DFT results

With ωB97M-V//ωB97X-D3(BJ), we obtain for gaseous PtCl (name: platinum monochloride) a Pt 5d contribution to the hole orbital after ionisation without geometry relaxation of 52 %, a Cl 3p contribution to the hole orbital after ionisation without geometry relaxation of 47 % and a root-mean-square radius of the orbital emptied on vertical ionisation of 1.6 Å.
Calculations on Si–N bond cleavage by F⁻ in the silicon nitride cluster model SiF3-N(SiH3)2 in aqueous solution (associative attack at 1 molar etchant, with 3 more water molecules included explicitly) with r²SCAN-D4/SMD//B3LYP-D4 (remark: this method missed its lab check; no saddle was found, so a constrained structure stands in for it; in ωB97M-V/SMD it lies below a neighboring minimum, so is no barrier from that side) yield a free energy of the Si–F bond-forming transition state TS1 relative to the isolated reactants at 25 °C of 29.6 kJ mol⁻¹.
Calculations on a freestanding 1.3-nm-thick (0001)-oriented thin film of TaN (tantalum nitride) (No. 187) (conduction along [1-100] at 300 K, 9 layers of atoms, each face ending in tantalum) with PBEsol on rescaled r²SCAN geometries (remark: not checked against measurements; functionals differ widely on its moments) yield a ballistic conductance per unit width of 8.55 G₀/nm, a conductance per unit cross-section in the ballistic limit of 0.512 ×10¹⁵ S/m², a ratio of ballistic conductance per cross-sectional area to that of the bulk of 11.0 and a conductivity relative to bulk at the same constant relaxation time of 10.3.
Calculations on an ordered monolayer of the phosphonic acid C6H7O3P (R-PO(OH)2 → RPO3* + H2, R = phenyl) on clean Ru(0001) with rev-vdW-DF2 (remark: this kind of calculation missed its lab check) yield a most favourable monolayer density in terms of energy per molecule (of 3.17, 3.97 and 4.54) of 3.97 molecules/nm².
Calculations on the reaction Al(N(CH3)2)(Me-amd)* → Al(Me-amd)* + N(CH3)2* on Al-terminated RuAl(100) (Me-amd: N,N'-dimethylacetamidinate) with rev-vdW-DF2 (remark: this method missed its lab check) yield an ETS − EIS, with the adsorbed reactant as initial state of 0.89 eV.
With rev-vdW-DF2//r²SCAN+rVV10, we obtain for the reaction PH3(g) → PH2* + H* (dissociative adsorption) at the two atoms of one dimer (bare Ge and bare Ge) on otherwise H-terminated Ge(001)-(2×1) (lateral cell area of 2.56 nm²) (remark: r2SCAN+rVV10 missed its lab check on barriers) an activation barrier relative to the adsorbed state of 0.83 eV, a saddle-point energy relative to the separated reactants of 0.02 eV and a reverse barrier of 1.36 eV.
Calculations on the reaction Co(tmeda)* → Co* + tmeda* on Co/Si-terminated CoSi(100) (tmeda: tetramethylethylenediamine) with RPBE//rev-vdW-DF2 (remark: this method puts whole depositions too far uphill) yield a ΔrE for separately adsorbed species of 0.44 eV.
Calculations on a short-circuited VN(111)/ZrO2(001)/VN(111) capacitor with a polar Pca2_1 film and V-terminated electrodes (8 cation planes thick, rock-salt VN strained to fit the film, abrupt single-domain model, polarization counted from cubic fluorite, at the interface that the polarization points away from) with r²SCAN+rVV10 (remark: not checked against measurements; the electrode is strained by up to 5.0%) yield a vertical distance between the outermost film cations and the electrode's surface plane of 2.76 Å, a Δz_buckling (first electrode layer) of 0.20 Å, a QTAIM charge per unit area on the closer half of the electrode of 4.58 e/nm², a mean Bader charge on the outermost oxygen atoms of the film of -1.35 e and a greatest out-of-plane protrusion of the film's O atoms past its interfacial cation layer of 1.73 Å.